Simulation summary

Zr6TiBi2 (space group P31m, No. 157), neutral Bi monovacancy, 27-atom simulation cell, with respect to the elemental phases
functional: GGA-PBEsol
ΔE_f: 3.38 eV

Fr2MoOCl5 (space group I4mm), neutral O vacancy, 36-atom cell, from the pure elements
functional: SOGGA
remark: doubtful: it includes the strain energy of another functional's geometry
ΔE_f: 3.67 eV

Ti2CrCN2 (space group Immm), neutral N interstitial, 30-atom cell, from the pure elements
functional: MACE-MPA-0 (machine-learned potential)
ΔE_f: 2.83 eV

Cr2RhN (space group P-6m2, No. 187), neutral N-on-Cr antisite defect, 36-atom simulation cell, with respect to the elemental phases
functional: BEEF-vdW
remark: doubtful: it includes the strain energy of another functional's geometry
ΔE_f: 3.61 eV

TiHf5NbC7 (space group Cm, No. 8), neutral Nb-on-Hf antisite defect (site 5 of 5), 42-atom simulation cell, with respect to the elemental phases
functional: HSE06 hybrid DFT
remark: doubtful: it includes the strain energy of another functional's geometry
ΔE_f: 0.36 eV

Hf5In3 (space group P63/mcm, No. 193), neutral Hf monovacancy (8-fold site), In-rich case, periodic cell with 32 atoms
functional: r2SCAN meta-GGA
ΔE_f: 1.72 eV

Sn2GeS3Se3 (space group P3m1, No. 156), neutral Ge-on-Sn antisite defect (site 2 of 2), 36-atom simulation cell, with respect to the elemental phases
functional: r²SCAN+D3(BJ)
ΔE_f: 0.86 eV

Ca2LaSe3 (space group P-3m1, No. 164), neutral B interstitial, 24-atom simulation cell, with respect to the elemental phases
functional: PBEsol+D3(BJ)
remark: doubtful: it includes the strain energy of another functional's geometry
ΔE_f: 2.93 eV

Pt2Se3 (space group C2/m), neutral Se interstitial, 30-atom cell, Se-rich
functional: r²SCAN-L
remark: doubtful: it includes the strain energy of another functional's geometry
ΔE_f: 2.75 eV

Cd5ZnSe4Te2 (space group Cm, No. 8), neutral Se monovacancy (site 1 of 4), 36-atom simulation cell, with respect to the elemental phases
functional: PET-OMat-S (machine-learned potential)
ΔE_f: 2.65 eV

Mo2VSnS8 (space group P3m1, No. 156), neutral Mo monovacancy (site 1 of 2), 36-atom simulation cell, with respect to the elemental phases
functional: PET-OMat-S (machine-learned potential)
remark: doubtful: it includes the strain energy of another functional's geometry
ΔE_f: 5.80 eV

ZrAgAl (space group P31m, No. 157), neutral Ag self-interstitial, 27-atom simulation cell, with respect to the elemental phases
functional: MS-B86bl
remark: doubtful: it includes the strain energy of another functional's geometry
ΔE_f: 2.23 eV

Sr2Pt4AlSi3 (space group P-4m2, No. 115), neutral Pt monovacancy (site 3 of 3), 30-atom simulation cell, with respect to the elemental phases
functional: GGA-PBEsol
ΔE_f: 2.74 eV

K3BP2 (space group C2/c, No. 15), neutral P monovacancy, 24-atom simulation cell, with respect to the elemental phases
functional: GGA-PBEsol
ΔE_f: 3.42 eV

Au5Cu7 (space group C2/m), neutral Cu vacancy (site 4 of 4), 36-atom cell, Au-rich
functional: BEEF-vdW
remark: doubtful: it includes the strain energy of another functional's geometry
ΔE_f: 0.45 eV

CsLiMgS2 (space group C2/m, No. 12), neutral Mg monovacancy, 30-atom simulation cell, with respect to the elemental phases
functional: GGA-PBEsol
ΔE_f: 5.66 eV

VNi7 (space group P-6m2), neutral V-on-Ni antisite (site 1 of 3), 24-atom cell, Ni-rich
functional: GGA-PBEsol
ΔE_f: -0.57 eV

UV2 (space group Fd-3m, No. 227), neutral U monovacancy, V-rich case, periodic cell with 24 atoms
functional: HSE06 hybrid DFT
remark: doubtful: it includes the strain energy of another functional's geometry
ΔE_f: 5.38 eV

La5Zn2Sn (space group I4/mcm, No. 140), neutral La self-interstitial, 32-atom simulation cell, with respect to the elemental phases
functional: GGA-PBEsol
ΔE_f: 0.69 eV

Al4P3As (space group Amm2), neutral P interstitial, 32-atom cell, from the pure elements
functional: GGA-PBEsol
ΔE_f: 2.99 eV

ordered TaWS0.5Se3.5 (space group P3m1, No. 156), neutral Ta monovacancy (site 1 of 2), 48-atom simulation cell, with respect to the elemental phases
functional: HSE06+D3(BJ)
remark: doubtful: it includes the strain energy of another functional's geometry
ΔE_f: 4.73 eV

ordered HfS0.25Se0.75Te (space group Pm, No. 6), neutral Se monovacancy (site 2 of 3), 24-atom simulation cell, with respect to the elemental phases
functional: r²SCAN+D3(BJ)
remark: doubtful: it includes the strain energy of another functional's geometry
ΔE_f: 4.52 eV

W2GaSi3 (space group P4mm), neutral W-on-Ga antisite, 24-atom cell, from the pure elements
functional: GGA-PBEsol
ΔE_f: 1.63 eV

LaCu5 (space group F-43m, No. 216), neutral Cu monovacancy (6-fold site), La-rich case, periodic cell with 24 atoms
functional: HSE06 hybrid DFT
remark: doubtful: it includes the strain energy of another functional's geometry
ΔE_f: 0.52 eV